Calculated properties

formula	symmetry	method	result
trigonal Al2AsSb	P3m1	GGA-PBEsol	second-order elastic constant C13 30.79 GPa; second-order elastic constant C33 127.2 GPa; second-order elastic constant C44 25.98 GPa; Hill-averaged Poisson ratio 0.275; empirical-model Hv 4.876 GPa; longitudinal wave velocity of the polycrystalline aggregate 5.087 km/s
rhombohedral Zn2SnSiO6	R3	GGA-PBEsol	second-order elastic constant C13 134.3 GPa; second-order elastic constant C33 304.2 GPa; second-order elastic constant C44 94.95 GPa; Hill-averaged Poisson ratio 0.297; longitudinal wave velocity of the polycrystalline aggregate 7.476 km/s; transverse sound velocity vt of the polycrystalline aggregate 4.019 km/s
rhombohedral InPbSb2	R-3m	GGA-PBEsol	second-order elastic constant C13 47.94 GPa; second-order elastic constant C33 66.68 GPa; second-order elastic constant C44 36.34 GPa; Hill-averaged Poisson ratio 0.340; longitudinal wave velocity of the polycrystalline aggregate 3.139 km/s; transverse sound velocity vt of the polycrystalline aggregate 1.544 km/s
trigonal LiGeP	P3m1	GGA-PBEsol	second-order elastic constant C13 14.78 GPa; second-order elastic constant C33 52.10 GPa; second-order elastic constant C44 11.49 GPa; Hill-averaged Poisson ratio 0.254; longitudinal wave velocity of the polycrystalline aggregate 4.745 km/s; transverse sound velocity vt of the polycrystalline aggregate 2.724 km/s
GeHfO3	R3m	GGA-PBEsol	second-order elastic constant C13 86.17 GPa; second-order elastic constant C33 129.7 GPa; second-order elastic constant C44 44.64 GPa; Hill-averaged Poisson ratio 0.332; longitudinal wave velocity of the polycrystalline aggregate 5.197 km/s; transverse sound velocity vt of the polycrystalline aggregate 2.606 km/s
Ni2CuIn	P4/mmm	GGA-PBEsol	second-order elastic constant C13 142.2 GPa; second-order elastic constant C33 215.0 GPa; second-order elastic constant C44 105.9 GPa; direction-averaged Drude plasma frequency 4.413 eV; ab-plane unscreened plasma frequency 3.816 eV; ωp ∥ c 5.413 eV
tetragonal Na2InGaSe4	I-4	GGA-PBEsol	second-order elastic constant C13 24.97 GPa; second-order elastic constant C33 22.07 GPa; second-order elastic constant C44 14.17 GPa; Hill-averaged Poisson ratio 0.365; longitudinal wave velocity of the polycrystalline aggregate 3.008 km/s; transverse sound velocity vt of the polycrystalline aggregate 1.386 km/s
RbLi2AsBr6	R-3	GGA-PBEsol	second-order elastic constant C13 5.86 GPa; second-order elastic constant C33 19.73 GPa; second-order elastic constant C44 4.42 GPa; Hill-averaged Poisson ratio 0.272; longitudinal wave velocity of the polycrystalline aggregate 2.588 km/s; transverse sound velocity vt of the polycrystalline aggregate 1.449 km/s
KLaPo2	P63/mmc	GGA-PBEsol	second-order elastic constant C13 15.66 GPa; second-order elastic constant C33 35.94 GPa; second-order elastic constant C44 14.34 GPa; Hill-averaged Poisson ratio 0.269; longitudinal wave velocity of the polycrystalline aggregate 2.593 km/s; transverse sound velocity vt of the polycrystalline aggregate 1.458 km/s
rhombohedral ScTiP2	R-3m	GGA-PBEsol	second-order elastic constant C13 90.16 GPa; second-order elastic constant C33 196.0 GPa; second-order elastic constant C44 104.7 GPa; Hill-averaged Poisson ratio 0.245; longitudinal wave velocity of the polycrystalline aggregate 7.611 km/s; transverse sound velocity vt of the polycrystalline aggregate 4.423 km/s
ScIn3AlN5	R3m	GGA-PBEsol	second-order elastic constant C13 92.28 GPa; second-order elastic constant C33 277.3 GPa; second-order elastic constant C44 43.14 GPa; Hill-averaged Poisson ratio 0.337; longitudinal wave velocity of the polycrystalline aggregate 6.213 km/s; transverse sound velocity vt of the polycrystalline aggregate 3.083 km/s
MgBeSn2As4	I-4	GGA-PBEsol	second-order elastic constant C13 45.08 GPa; second-order elastic constant C33 91.48 GPa; second-order elastic constant C44 38.07 GPa; Hill-averaged Poisson ratio 0.286; longitudinal wave velocity of the polycrystalline aggregate 4.501 km/s; transverse sound velocity vt of the polycrystalline aggregate 2.464 km/s
tetragonal Cs2SCl4Br2	I4/mmm	HSE06	second-order elastic constant C13 6.04 GPa; second-order elastic constant C33 13.20 GPa; second-order elastic constant C44 5.52 GPa; Hill-averaged Poisson ratio 0.263; longitudinal wave velocity of the polycrystalline aggregate 2.208 km/s; transverse sound velocity vt of the polycrystalline aggregate 1.253 km/s
tetragonal CdNbAu2	P4/mmm	HSE06	second-order elastic constant C13 118.5 GPa; second-order elastic constant C33 167.3 GPa; second-order elastic constant C44 61.84 GPa; Hill-averaged Poisson ratio 0.366; longitudinal wave velocity of the polycrystalline aggregate 3.692 km/s; transverse sound velocity vt of the polycrystalline aggregate 1.698 km/s
hexagonal MgAgZn	P-6m2	HSE06	second-order elastic constant C13 26.04 GPa; second-order elastic constant C33 95.74 GPa; second-order elastic constant C44 23.08 GPa; Hill-averaged Poisson ratio 0.283; longitudinal wave velocity of the polycrystalline aggregate 4.189 km/s; transverse sound velocity vt of the polycrystalline aggregate 2.305 km/s
tetragonal Cu2InMnSe4	I-42m	GGA-PBEsol	second-order elastic constant C13 58.20 GPa; second-order elastic constant C33 80.52 GPa; second-order elastic constant C44 20.53 GPa; highest spin moment of any atom 3.792 μ_B; Hill-averaged Poisson ratio 0.391; longitudinal wave velocity of the polycrystalline aggregate 3.905 km/s
tetragonal VNi	P4/mmm	GGA-PBEsol	second-order elastic constant C13 162.3 GPa; second-order elastic constant C33 371.1 GPa; second-order elastic constant C44 143.9 GPa; Hill-averaged Poisson ratio 0.325; longitudinal wave velocity of the polycrystalline aggregate 6.601 km/s; transverse sound velocity vt of the polycrystalline aggregate 3.365 km/s
hexagonal SrCuP	P-6m2	r²SCAN	second-order elastic constant C13 30.91 GPa; second-order elastic constant C33 124.4 GPa; second-order elastic constant C44 38.89 GPa; Hill-averaged Poisson ratio 0.220; longitudinal wave velocity of the polycrystalline aggregate 5.343 km/s; transverse sound velocity vt of the polycrystalline aggregate 3.201 km/s
RbCs2TeF	P4/mmm	GGA-PBEsol	second-order elastic constant C13 10.59 GPa; second-order elastic constant C33 34.48 GPa; second-order elastic constant C44 10.96 GPa; Hill-averaged Poisson ratio 0.259; longitudinal wave velocity of the polycrystalline aggregate 2.719 km/s; transverse sound velocity vt of the polycrystalline aggregate 1.551 km/s
tetragonal KSr2AsO	P4/mmm	GGA-PBEsol	second-order elastic constant C13 11.53 GPa; second-order elastic constant C33 112.8 GPa; second-order elastic constant C44 23.63 GPa; Hill-averaged Poisson ratio 0.213; longitudinal wave velocity of the polycrystalline aggregate 4.751 km/s; transverse sound velocity vt of the polycrystalline aggregate 2.868 km/s
tetragonal AgCd2GaSe4	I-42m	GGA-PBEsol	second-order elastic constant C13 48.91 GPa; second-order elastic constant C33 67.06 GPa; second-order elastic constant C44 23.40 GPa; Hill-averaged Poisson ratio 0.362; longitudinal wave velocity of the polycrystalline aggregate 3.710 km/s; transverse sound velocity vt of the polycrystalline aggregate 1.724 km/s
trigonal KYTe2	P-3m1	SG4	second-order elastic constant C13 15.91 GPa; second-order elastic constant C33 55.23 GPa; second-order elastic constant C44 16.60 GPa; Hill-averaged Poisson ratio 0.258; longitudinal wave velocity of the polycrystalline aggregate 3.365 km/s; transverse sound velocity vt of the polycrystalline aggregate 1.921 km/s
tetragonal B5N4As	I-4	GFN1-xTB (tight binding)	second-order elastic constant C13 170.3 GPa; second-order elastic constant C33 552.5 GPa; second-order elastic constant C44 298.2 GPa; Hill-averaged Poisson ratio 0.173; empirical-model Hv 37.41 GPa; longitudinal wave velocity of the polycrystalline aggregate 12.16 km/s
LuH2Cl	R-3m	rVV10	second-order elastic constant C13 11.18 GPa; second-order elastic constant C33 50.79 GPa; second-order elastic constant C44 11.09 GPa; Hill-averaged Poisson ratio 0.255